{"compound": "La3ZnGaSe7", "space_group": "#173", "system": "antisite gallium on the zinc sublattice (GaZn)", "method": "DD-RSH-CAM", "E(1+/0) - E_VBM [eV]": 1.33, "E_CBM - E(1+/0) [eV]": 1.36, "E(0/1-) - E_VBM [eV]": 1.62, "E_CBM - E(0/1-) [eV]": 1.07}
{"compound": "Ti2PbC", "space_group": "P63/mmc", "system": "(0001) surface, ending in Pb over Ti", "method": "r²SCAN", "work function [eV]": 4.75}
{"compound": "AuAsO4 (11-1) surface", "space_group": "#15", "system": "terminated by O (out of AsO2), with AsO (out of AsO2) and O beneath", "method": "r²SCAN", "Δz of surface O (positive away from the slab center) [Å]": -1.03}
{"compound": "Ba0.25Ca0.75MoO4", "space_group": "#88", "system": "random solid solution", "method": "HSE06", "energy of the lowest conduction band near the k-point (0.38, 0.36, 1) above the valence-band top [eV]": 5.31}
{"compound": "AmS2Br2", "space_group": "#12", "method": "r2SCAN+rVV10", "volume per atom [Å³/atom]": 29.8}
{"compound": "ordered Ba1.5Sr1.5SbN", "space_group": "#194", "system": "strontium-site praseodymium (PrSr)", "method": "r2SCAN+rVV10 with HSE06 band edges", "number of unpaired non-4f electrons (q = +1)": 0.00, "number of unpaired non-4f electrons (q = 0)": 1}
{"compound": "ordered TiGe1.5Si0.5 (001) surface", "space_group": "#20", "system": "TiGeSi-terminated, with TiGe2 beneath", "method": "r²SCAN", "work function [eV]": 4.13}
{"compound": "Er2MgSe4 spinel", "system": "magnesium-site aluminum (AlMg), at the allowed chemical potentials that minimize its formation energy", "method": "r2SCAN+rVV10 with HSE06 band edges", "formation energy at the VBM for charge state +1 [eV]": -1.37, "formation energy at the VBM for charge state 0 [eV]": 0.78}
{"compound": "ordered Mg0.5Zn0.5S", "space_group": "#115", "system": "vacancy on the magnesium sublattice (VMg)", "method": "r2SCAN with HSE06 band edges", "remark": "further charges may be stable", "E(3+/2+) - E_VBM [eV]": 0.12, "E_CBM - E(3+/2+) [eV]": 3.68, "E(2+/0) - E_VBM [eV]": 0.93, "E_CBM - E(2+/0) [eV]": 2.88, "E(1-/2-) - E_VBM [eV]": 1.98, "E_CBM - E(1-/2-) [eV]": 1.83}
{"compound": "Y5Cu3 (101) surface", "space_group": "#123", "system": "Cu-terminated, with Y beneath and, on the other side, Cu-terminated, with Cu beneath", "method": "r²SCAN", "mean E_surf [J/m²]": 1.33, "isotropic part of the mean tensile surface stress [N/m]": 0.5}
{"compound": "Mo", "space_group": "Im-3m", "system": "Si migration by the vacancy mechanism, bcc, on Mo's site, paired with a vacancy of Mo", "method": "r²SCAN", "3D migration barrier [eV]": 1.46, "highest saddle-point energy for solute jumps [eV]": 0.56, "Q (diffusion) [eV]": 4.29, "vacancy formation energy (E_vf) [eV]": 3.07, "vacancy–solute binding energy (positive values indicate attraction) [eV]": 0.23, "measured": "Mo (phase not stated): activation energy of diffusion 3.3824 eV (for Si, 1623 K, diffusion of Si into the metal; T is the average temperature)"}
{"compound": "Au3SbS3", "space_group": "R3c", "system": "N on S's site", "method": "r2SCAN with HSE06 band edges", "number of unpaired electrons in the 0 charge state": 1, "number of unpaired electrons in the -1 charge state": 0.00}
{"compound": "K2PdSe2 (010) surface", "space_group": "#71", "system": "Se-terminated, with K2Pd beneath, from the bulk band edges", "method": "HSE06", "electron affinity [eV]": 4.03}
{"compound": "TiAg3Zn12", "space_group": "#123", "system": "neutral vacancy on the titanium sublattice (VTi), Ti-rich", "method": "r²SCAN", "ΔE_f without atomic relaxation [eV]": 1.56, "change in total magnetic moment [μ_B]": 0.0}
{"compound": "diamond cubic silicon", "system": "bismuth-selenium pair (BiSi–SeSi)", "method": "HSE06", "pair binding energy (Fermi energy at the valence band edge, positive if bound) [eV]": -0.48, "pair binding energy (Fermi energy at mid-gap, positive if bound) [eV]": 0.63, "pair binding energy (Fermi energy at the conduction band edge, positive if bound) [eV]": 1.05, "pair binding energy (neutral defects, positive if bound) [eV]": 1.05}
{"compound": "chalcopyrite silver aluminum telluride", "system": "tellurium-site iodine (ITe)", "method": "HSE06", "E(1+/0) - E_VBM [eV]": 1.73, "E_CBM - E(1+/0) [eV]": 0.39, "E(0/1-) - E_VBM [eV]": 1.73, "E_CBM - E(0/1-) [eV]": 0.38}
{"compound": "ordered Zr0.75Ti0.25N", "space_group": "#221", "system": "nitrogen vacancy diffusion, path: the easiest", "method": "r2SCAN on a learned potential's paths", "migration energy barrier [eV]": 2.46}
{"compound": "Ga7BN8", "space_group": "#8", "system": "antisite nitrogen on the boron sublattice (NB), at the allowed chemical potentials that minimize its formation energy", "method": "r2SCAN with HSE06 band edges", "formation energy at the VBM for charge state +2 [eV]": 4.35, "formation energy at the VBM for charge state +1 [eV]": 5.16, "formation energy at the VBM for charge state 0 [eV]": 6.21, "formation energy at the VBM for charge state -1 [eV]": 8.30, "formation energy at the VBM for charge state -2 [eV]": 11.36}
{"compound": "Mg4Nb2O9", "space_group": "#165", "system": "native magnesium interstitial (Mg_i)", "method": "r2SCAN with HSE06 band edges", "remark": "further charges may be stable", "E(2+/1+) - E_VBM [eV]": 4.21, "E_CBM - E(2+/1+) [eV]": 1.06, "E(1+/0) - E_VBM [eV]": 4.39, "E_CBM - E(1+/0) [eV]": 0.88}
{"compound": "CoMn4O8 (001) surface", "space_group": "#12", "system": "terminated by a half layer of Mn, with 4 O beneath", "method": "r²SCAN", "magnetization integrated within the sphere around each topmost Mn atom [μ_B]": 3.89}
{"compound": "yttrium platinum antimonide (YPtSb)", "space_group": "#216", "method": "r2SCAN with HSE06 band edges", "p-type Fermi-level pinning energy relative to the valence band maximum [eV]": -1.41, "E_C − E_F at the n-type dopability limit [eV]": -0.55}
{"compound": "2H-molybdenum diselenide", "system": "vacancy on the molybdenum sublattice (VMo)", "method": "r2SCAN+rVV10 with HSE06 band edges", "number of unpaired electrons in the +1 charge state": 3, "number of unpaired electrons in the -1 charge state": 3}
{"compound": "Ge8Se7S", "space_group": "P-1", "system": "(-112) surface, ending in Se3S over 4 Se", "method": "r2SCAN+rVV10", "calculated surface band gap [eV]": 0.95}
{"compound": "Ba3NiRu2O9", "space_group": "P63/mmc", "system": "(0001) surface, ending in half a plane of Ni over BaO3, from the bulk band edges", "method": "r2SCAN+U", "electron affinity [eV]": 3.30}